| Crystal | Space group | System | Method | Remark | Result |
|---|---|---|---|---|---|
| TiS2I2 | P-1 | sheet, 1 layer | HISS | - | conduction band minimum below the vacuum level 4.55 eV |
| In4GaAs2Sb3 | I-4m2 | (100) surface, 6.7 Å film | r²SCAN | - | conduction band minimum below the vacuum level 4.46 eV |
| cubic nickel diantimonide | Pa3̄ | (001) surface plane, thickness t = 6.2 Å | PBEsol | - | γ_surf 0.74 J m⁻² |
| hexagonal Nb₃Te₄ | P6₃/m | Sn_Nb defect, on 1 of 12 sublattice sites | rev-vdW-DF2 | - | density of states N(E) averaged over approximately E_F ± 0.4 eV 0.487 states/eV per atom |
| tetragonal Sn₃RuY | I4mm | (100) surface plane, thickness t = 4.7 Å | HSE06 | - | calculated band gap E_g 0.00 eV |
| SrPt2SnAs | P21/m | - | HSE06 | - | calculated band gap E_g 0.00 eV |
| Ge₂S₃Se | - | free-standing 2D crystal | LDA | - | ionization energy 6.07 eV |
| orthorhombic Sr₆SiGeO₂ | Pmn2₁ | - | AM05 | doubtful: it includes the strain energy of another functional's geometry | heat of formation -1.53 eV atom⁻¹ |
| monoclinic Co₂Ir₃Ru₂ | C2/m | (100) surface plane, thickness t = 13.0 Å | r²SCAN | - | avg. NN distance r_NN 2.545 Å; z_max − z_min of the slab's atomic positions 12.19 Å; shortest interatomic distance 2.486 Å |
| cubic AlY₃N | Pm3̄m | Si_Al defect, on 1 of 8 sublattice sites | HSE06 | - | density of states N(E) averaged over approximately E_F ± 0.4 eV 0.365 states/eV per atom |
| monoclinic In₃Pd₆Ag₃Au₂Ni | Cm | - | MACE-MPA-0 (machine-learned potential) | - | Hill-averaged shear modulus G_H 23.22 GPa; aggregate Young's modulus Y (VRH) 64.61 GPa; maximum phonon frequency at Γ (simulation cell) 180.1 cm⁻¹; AuAgPd₂In–NiAgPd₂In mixing energy (R3m endmembers as reference) 6.882 meV per atom; Poisson's ratio from the Hill-averaged bulk and shear moduli 0.392; longitudinal sound velocity v_l (polycrystalline) 3.414 km/s |
| tetragonal GaZn₂AuBa | I4mm | Eu_Ba defect, on 1 of 5 sublattice sites | PBEsol+SOC | - | density of states N(E) averaged over approximately E_F ± 0.4 eV 0.646 states/eV per atom; M_tot per cell 7.071 Bohr magnetons; highest spin moment of any atom 6.487 Bohr magnetons; largest orbital moment magnitude on any atom 0.416 Bohr magnetons |
| PdRhAs | - | thin film exposing the (101̄0) face, roughly 11 angstroms thick, using the ordered phase's crystallographic axes, outermost palladium atoms replaced by platinum | r²SCAN | - | vacuum work function 5.07 eV |
| CaBi2O6 | P-31m | neutral He interstitial, 27-atom cell | HSE06 | - | calculated max. energy gap near E_F 2.676 eV; calculated energy of the lowest unoccupied state relative to the highest occupied state 2.676 eV |
| monoclinic In₃Al₅Hg₂Sb₈Te₂ | Pm | - | PET-OMAD-S (machine-learned potential) | - | average volume per atom 31.7 Å^3/atom |
| FeCr2Se4 | C2/m | (110) surface, 13.6 Å film | MACE-MPA-0 (machine-learned potential) | - | γ_surf 0.51 J m⁻² |